Simulation summary

At the r2SCAN + SOC level, electrons in the conduction band of SnHgCu₂Se₂S₂ (No. 42) (remark: The undoped crystal's own electrons and holes change the coefficient by 10 μV/K or more up to 10¹⁸ per cm³ at 300 K, up to 10¹⁹ at 600 K and up to 10¹⁹ at 900 K, and the second set's often at heavier doping and lower temperature too. Those values hang on the gap, and on giving electrons and holes the same relaxation time. r2SCAN usually makes a gap too narrow. HSE06 gives these bands a gap of 0.54 eV) shows a Seebeck coefficient at 600 K and a carrier concentration of 1e+18 cm⁻³ of -68 μV K⁻¹, a Seebeck coefficient at 600 K and a carrier concentration of 1e+19 cm⁻³ of -99 μV K⁻¹ and a Seebeck coefficient at 600 K and a carrier concentration of 1e+20 cm⁻³ of -90 μV K⁻¹.
At the r2SCAN + SOC level, hole transport in Cu₂SrO₂ (No. 141) shows a Seebeck coefficient at 600 K and a carrier concentration of 1e+18 cm⁻³ of 749 μV K⁻¹, a Seebeck coefficient at 600 K and a carrier concentration of 1e+19 cm⁻³ of 551 μV K⁻¹, a Seebeck coefficient at 600 K and a carrier concentration of 1e+20 cm⁻³ of 354 μV K⁻¹ and a Seebeck coefficient at 600 K and a carrier concentration of 1e+21 cm⁻³ of 169 μV K⁻¹.
According to HSE06 + SOC, electrons in the conduction band of MgCa₂Li₄Si₂N₆ (No. 12) has a Seebeck coefficient at 600 K and a carrier concentration of 1e+18 cm⁻³ of -611 μV K⁻¹, a Seebeck coefficient at 600 K and a carrier concentration of 1e+19 cm⁻³ of -414 μV K⁻¹, a Seebeck coefficient at 600 K and a carrier concentration of 1e+20 cm⁻³ of -227 μV K⁻¹ and a Seebeck coefficient at 600 K and a carrier concentration of 1e+21 cm⁻³ of -107 μV K⁻¹.
According to r2SCAN + SOC, electrons in the conduction band of Sr₄SbPO (No. 107) has a Seebeck coefficient at 600 K and a carrier concentration of 1e+18 cm⁻³ of -450 μV K⁻¹, a Seebeck coefficient at 600 K and a carrier concentration of 1e+19 cm⁻³ of -257 μV K⁻¹ and a Seebeck coefficient at 600 K and a carrier concentration of 1e+20 cm⁻³ of -100 μV K⁻¹.
According to r2SCAN + SOC, holes in Na2AuAs (Cmcm) (remark: The undoped crystal's own electrons and holes change the coefficient by 10 μV/K or more up to 10¹⁹ per cm³ at 600 K and up to 10¹⁹ at 900 K, and the second set's often at heavier doping and lower temperature too. Those values, of which some even have their sign reversed, hang on the gap, and on giving electrons and holes the same relaxation time. r2SCAN usually makes a gap too narrow. HSE06 gives these bands a gap of 0.69 eV) has a Seebeck coefficient at 600 K and a carrier concentration of 1e+18 cm⁻³ of 191 μV K⁻¹, a Seebeck coefficient at 600 K and a carrier concentration of 1e+19 cm⁻³ of 415 μV K⁻¹, a Seebeck coefficient at 600 K and a carrier concentration of 1e+20 cm⁻³ of 232 μV K⁻¹ and a Seebeck coefficient at 600 K and a carrier concentration of 1e+21 cm⁻³ of 66 μV K⁻¹.
At the HSE06 + SOC level, hole transport in AlGaLa₂O₆ (No. 12) shows a Seebeck coefficient at 600 K and a carrier concentration of 1e+18 cm⁻³ of 828 μV K⁻¹, a Seebeck coefficient at 600 K and a carrier concentration of 1e+19 cm⁻³ of 629 μV K⁻¹, a Seebeck coefficient at 600 K and a carrier concentration of 1e+20 cm⁻³ of 432 μV K⁻¹ and a Seebeck coefficient at 600 K and a carrier concentration of 1e+21 cm⁻³ of 239 μV K⁻¹.
According to r2SCAN + SOC, electrons in the conduction band of Cu₂B₂SeS₃ (No. 5) has a Seebeck coefficient at 600 K and a carrier concentration of 1e+18 cm⁻³ of -521 μV K⁻¹, a Seebeck coefficient at 600 K and a carrier concentration of 1e+19 cm⁻³ of -328 μV K⁻¹, a Seebeck coefficient at 600 K and a carrier concentration of 1e+20 cm⁻³ of -170 μV K⁻¹ and a Seebeck coefficient at 600 K and a carrier concentration of 1e+21 cm⁻³ of -70 μV K⁻¹.
At the r2SCAN + SOC level, electrons in the conduction band of SnBi₂CaO₆ (No. 146) shows a Seebeck coefficient at 600 K and a carrier concentration of 1e+18 cm⁻³ of -692 μV K⁻¹, a Seebeck coefficient at 600 K and a carrier concentration of 1e+19 cm⁻³ of -494 μV K⁻¹, a Seebeck coefficient at 600 K and a carrier concentration of 1e+20 cm⁻³ of -297 μV K⁻¹ and a Seebeck coefficient at 600 K and a carrier concentration of 1e+21 cm⁻³ of -115 μV K⁻¹.
At the HSE06 + SOC level, electrons in the conduction band of La₂O₂Se (lanthanum oxyselenide) (No. 164) shows a Seebeck coefficient at 600 K and a carrier concentration of 1e+18 cm⁻³ of -630 μV K⁻¹, a Seebeck coefficient at 600 K and a carrier concentration of 1e+19 cm⁻³ of -433 μV K⁻¹, a Seebeck coefficient at 600 K and a carrier concentration of 1e+20 cm⁻³ of -245 μV K⁻¹ and a Seebeck coefficient at 600 K and a carrier concentration of 1e+21 cm⁻³ of -109 μV K⁻¹.
According to HSE06 + SOC, electrons in the conduction band of BiI₃ (bismuth(III) iodide) (No. 162) has a Seebeck coefficient at 600 K and a carrier concentration of 1e+18 cm⁻³ of -462 μV K⁻¹, a Seebeck coefficient at 600 K and a carrier concentration of 1e+19 cm⁻³ of -269 μV K⁻¹, a Seebeck coefficient at 600 K and a carrier concentration of 1e+20 cm⁻³ of -112 μV K⁻¹ and a Seebeck coefficient at 600 K and a carrier concentration of 1e+21 cm⁻³ of -52 μV K⁻¹.
At the r2SCAN + SOC level, holes in CdBeSe2 (Cm) shows a Seebeck coefficient at 600 K and a carrier concentration of 1e+18 cm⁻³ of 577 μV K⁻¹, a Seebeck coefficient at 600 K and a carrier concentration of 1e+19 cm⁻³ of 381 μV K⁻¹, a Seebeck coefficient at 600 K and a carrier concentration of 1e+20 cm⁻³ of 200 μV K⁻¹ and a Seebeck coefficient at 600 K and a carrier concentration of 1e+21 cm⁻³ of 70 μV K⁻¹.
According to HSE06 + SOC, electrons in Y2VO4(PO4) (I-4m2) has a Seebeck coefficient at 600 K and a carrier concentration of 1e+18 cm⁻³ of -656 μV K⁻¹, a Seebeck coefficient at 600 K and a carrier concentration of 1e+19 cm⁻³ of -458 μV K⁻¹, a Seebeck coefficient at 600 K and a carrier concentration of 1e+20 cm⁻³ of -264 μV K⁻¹ and a Seebeck coefficient at 600 K and a carrier concentration of 1e+21 cm⁻³ of -97 μV K⁻¹.
According to r2SCAN + SOC, holes in SrMgB2O5 (P21/c) (remark: The holes are so heavy that they may hop rather than move in bands, which the calculation assumes) has a Seebeck coefficient at 600 K and a carrier concentration of 1e+18 cm⁻³ of 788 μV K⁻¹, a Seebeck coefficient at 600 K and a carrier concentration of 1e+19 cm⁻³ of 590 μV K⁻¹, a Seebeck coefficient at 600 K and a carrier concentration of 1e+20 cm⁻³ of 392 μV K⁻¹ and a Seebeck coefficient at 600 K and a carrier concentration of 1e+21 cm⁻³ of 197 μV K⁻¹.
At the r2SCAN + SOC level, electrons in the conduction band of Sn₂Zn₂Sb₃P (No. 5) (remark: The undoped crystal's own electrons and holes change the coefficient by 10 μV/K or more up to 10¹⁹ per cm³ at 600 K and up to 10¹⁹ at 900 K, and the second set's often at heavier doping and lower temperature too. Those values hang on the gap, and on giving electrons and holes the same relaxation time. r2SCAN usually makes a gap too narrow. HSE06 gives these bands a gap of 0.55 eV) shows a Seebeck coefficient at 600 K and a carrier concentration of 1e+18 cm⁻³ of -190 μV K⁻¹, a Seebeck coefficient at 600 K and a carrier concentration of 1e+19 cm⁻³ of -244 μV K⁻¹ and a Seebeck coefficient at 600 K and a carrier concentration of 1e+20 cm⁻³ of -120 μV K⁻¹.
According to HSE06 + SOC, hole transport in LaF₃ (lanthanum(III) fluoride) (No. 194) has a Seebeck coefficient at 600 K and a carrier concentration of 1e+18 cm⁻³ of 707 μV K⁻¹, a Seebeck coefficient at 600 K and a carrier concentration of 1e+19 cm⁻³ of 508 μV K⁻¹, a Seebeck coefficient at 600 K and a carrier concentration of 1e+20 cm⁻³ of 313 μV K⁻¹ and a Seebeck coefficient at 600 K and a carrier concentration of 1e+21 cm⁻³ of 138 μV K⁻¹.
According to HSE06 + SOC, electrons in the conduction band of GePO₄F (No. 62) has a Seebeck coefficient at 600 K and a carrier concentration of 1e+18 cm⁻³ of -496 μV K⁻¹, a Seebeck coefficient at 600 K and a carrier concentration of 1e+19 cm⁻³ of -300 μV K⁻¹ and a Seebeck coefficient at 600 K and a carrier concentration of 1e+20 cm⁻³ of -126 μV K⁻¹.